Computed values

rutile magnesium difluoride [P4₂/mnm], arsenic at an interstitial site; DD-RSH-CAM; distance between As and its nearest neighbor Mg in the -2 charge state: 2.47 Å; distance between As and its nearest neighbor Mg in the -3 charge state: 2.42 Å